First-principles data

Within DFT (r2SCAN), Zn substituting for Al at the Σ5 (210)[001] symmetric tilt grain boundary in L12 Al3Sc (0.89 solute atoms per nm²) (remark: not checked against measurements) is found to have a segregation energy at the most favorable site relative to the corresponding bulk Al3Sc site, negative if segregating of -0.31 eV.